r2SCAN + T-matrix and Boltzmann transport predicts that Li_{C} in 4H-silicon carbide (4H, C k site, +1 charge state, off-center Li, resembling a vacancy–interstitial pair, free-carrier scattering neglected, defect concentration 1×10²⁰ cm⁻³, 300 K, RTA) (remark: this method missed its lab check on dopants that give free carriers; the defect's scattering is probably a little low) has a frequency below which phonons carry 50% of the heat of 2.4 THz and a Λ_ph at 50% cumulative κ_ph of 2000 nm.
HSE06 (partly with r2SCAN force constants) + T-matrix and Boltzmann transport gives Ag_{Ge} in zinc-blende GeSi (F-43m) (modeled as ordered, q = -1 defects at 1E20/cm³, 300 K, single-mode relaxation-time approximation, no phonon scattering by electrons or holes) (remark: the same calculation in r2SCAN missed its lab check on dopants that give free carriers; rough, as its electronic state depends on the k-points; the real, disordered material conducts heat much less well; the force constants are rough) a frequency below which phonons carry 50% of the heat of 1.3 THz and a Λ_ph at 50% cumulative κ_ph of 220 nm.
r2SCAN + T-matrix and Boltzmann transport gives Sn on As's site in zinc-blende GaAs (F-43m) (charge +1, 2 unpaired electrons, no free-carrier scattering, 1e20 defects/cm³, 300 K, relaxation-time approximation) (remark: this method missed its lab check on dopants that give free carriers; the defect's scattering is probably a little low; leaves out scattering by the defect's spin or reorientation; rough, as its electronic state depends on the k-points; sensitive to a small gap between the defect's levels) a frequency below which phonons carry 50% of the heat of 1.4 THz and a Λ_ph at 50% cumulative κ_ph of 190 nm.
HSE06 (partly with r2SCAN force constants) + T-matrix and Boltzmann transport predicts that Pt on Ga's site in ZnInGaO4 (R3m) (ordered model, charge -1, Pt relaxed off the site, no free-carrier scattering, 1e20 defects/cm³, 300 K, relaxation-time approximation) (remark: the same calculation in r2SCAN missed its lab check on dopants that give free carriers; the defect's scattering is probably a little low; the real, disordered material conducts heat much less well) has a frequency below which phonons carry 50% of the heat of 1.3 THz and a Λ_ph at 50% cumulative κ_ph of 220 nm.
r2SCAN + T-matrix and Boltzmann transport predicts that Na_{i} in magnesium oxide (MgO) (+1 charge state, 1 × 10²⁰ defects per cm³, at 300 K within the relaxation time approximation, excluding scattering by free carriers) (remark: this method missed its lab check on dopants that give free carriers; the defect's scattering is probably a little low; may not be converged in the phonon mesh) has a frequency below which phonons carry 50% of the heat of 6.3 THz and a Λ_ph at 50% cumulative κ_ph of 25 nm.
PBEsol (partly with r2SCAN force constants) + T-matrix and Boltzmann transport predicts that Ba_{In} in bixbyite indium oxide (Ia-3) (In site with S6 symmetry, charge state -1, free-carrier scattering neglected, defect concentration 1 × 10²⁰ cm⁻³, at 300 K, within the RTA) (remark: the same calculation in r2SCAN missed its lab check on dopants that give free carriers; the defect's scattering is probably a little low; rough, as an atom is too loosely held to be harmonic) has a frequency below which phonons carry 50% of the heat of 1.5 THz and a Λ_ph at 50% cumulative κ_ph of 70 nm.
r2SCAN + T-matrix and Boltzmann transport gives Cu_{i} in gallium antimonide (GaSb) (+1 charge state, 1 × 10²⁰ defects per cm³, at 300 K within the relaxation time approximation, excluding scattering by free carriers) (remark: this method missed its lab check on dopants that give free carriers; the defect's scattering is probably a little low) a frequency below which phonons carry 50% of the heat of 1.1 THz and a Λ_ph at 50% cumulative κ_ph of 550 nm.